cubic Laves phase ZrW2, under biaxial strain of -1.2% in the (001) plane
functional: MACE-MPA-0 (machine-learned potential)
energy relative to the unstrained cell: 5.348 meV/atom
mean in-plane stress, positive in tension: -3.805 GPa

MgZnO2 (space group P4/mmm), -2.25% biaxial strain in the (100) plane
functional: LDA
energy relative to the unstrained cell: 12.41 meV/atom
mean in-plane stress, positive in tension: -9.099 GPa